Simulation summary

Compound	Space group	System	Functional	Electronic DOS in a window of about ±0.4 eV centered on the Fermi energy [states/eV per atom]
IrSn	P-3m1	Pb atom occupying an Ir lattice site (PbIr), 1 out of 18	PBEsol	0.444
ScGe2	C2/c	Hf substituting for Sc, 1 in 10	optB88-vdW	0.392